## melt-quenched amorphous W59Mo15B26
r²SCAN results
remark: a learned potential made the glass
density: 15.33 g/cm³
⟨CN⟩: 11.9
mean bond length ⟨d⟩: 2.690 Å
ΔE_form: 0.126 eV atom⁻¹

## glassy 72.6SiO2·27.4B2O3
r2SCAN with HSE06's shift results
remark: a learned potential made the glass
calculated E_g (Tauc): 8.27 eV
refractive index (633 nm): 1.463

## glassy Si0.79Zr0.12Al0.09O0.82N0.757
r2SCAN+rVV10 results
remark: a learned potential made the glass
density: 3.157 g/cm³
modulus of elasticity in tension: 150 GPa
avg. CN of cations: 4.21
mean bond length ⟨d⟩: 1.779 Å
ΔE_form: -2.06 eV atom⁻¹

## glassy (SiO2)0.925(Al2O3)0.075
HSE06 results
remark: a learned potential made the glass
calculated E_gap (incl. tail states): 6.31 eV

## glassy Si0.45Ta0.45Ti0.1O1.255N0.647
HSE06 results
remark: a learned potential made the glass
calculated E_gap (incl. tail states): 3.27 eV

## glassy 42.1MgO·35.1SiO2·17Al2O3·5.8TiO2
r²SCAN results
remark: a learned potential made the glass
energy of formation per atom: -3.001 eV atom⁻¹

## glassy Ge7As7Te43S43
r2SCAN+rVV10 results
remark: a learned potential made the glass
density: 4.260 g/cm³
modulus of elasticity in tension: 17.2 GPa
⟨CN⟩: 2.27
mean bond length ⟨d⟩: 2.457 Å
ΔE_form: 0.0117 eV atom⁻¹

## glassy Ge29Se36S35
r2SCAN with HSE06's shift results
remark: a learned potential made the glass
refractive index (1550 nm): 2.187

## glassy Si0.5Al0.33Y0.17O1.065N0.457
r²SCAN results
remark: a learned potential made the glass
static relative permittivity: 9.10

## glassy Si0.44Al0.36Y0.2O1.251N0.313
r2SCAN with HSE06's shift results
remark: a learned potential made the glass
calculated E_g (Tauc): 5.15 eV
refractive index (633 nm): 1.773

## glassy Si0.7Al0.3O0.794N0.704
r2SCAN+rVV10 results
remark: a learned potential made the glass
density: 2.815 g/cm³
modulus of elasticity in tension: 158 GPa
avg. CN of cations: 4.07
mean bond length ⟨d⟩: 1.734 Å
ΔE_form: -2.05 eV atom⁻¹

## glassy Ge50Se16S34
r2SCAN with HSE06's shift results
remark: a learned potential made the glass
refractive index (1550 nm): 3.312